Calculated properties

| compound | space group | case | method | remark | result |
|---|---|---|---|---|---|
| ZnHf2 | I4/mmm | tantalum on the hafnium site, 1 out of 18 | r2SCAN+SOC | doubtful: it includes the strain energy of another functional's geometry | ΔE_sub 0.65 eV |
| TaVGe | P4/nmm | (100) surface, 7.1 Å film | DFT (PBEsol) | - | γ_surf 2.64 J m-2 |